First-principles data

We ran r²SCAN+rVV10 on the etch step (*Si)2(*SiF)SiF + CF3(g) → (*Si)(*SiF)SiF(CF3) + *Si• (CF3• breaking the Si-Si back bond) on F-terminated Si(100)-(2×1) (one F per dimer atom) (1.18 nm² cell) and found that its zero-point correction to the activation barrier (from the adsorbed state) is -0.01 eV, its zero-point correction to the transition-state energy (relative to the separated reactants) is 0.01 eV, its zero-point correction to the adsorption energy before reaction is 0.02 eV and its zero-point correction to the reaction energy (from the separated reactants to the product) is 0.03 eV.
We ran r²SCAN+rVV10 on the reaction O-H* + O-NbCl4* → (O)2NbCl3* + HCl (later ligand exchange; following O-H* + NbCl5 → O-NbCl4* + HCl; the grafted Nb is bonded to one O and one OH of the surface) on amorphous SiO2 with an areal OH density of 4.1 groups/nm² (1.45 nm² cell) (remark: one patch of a glass that a learned potential made) and found that its zero-point correction to the activation barrier is -0.11 eV and its zero-point correction to the reaction energy (to the separated products) is -0.17 eV.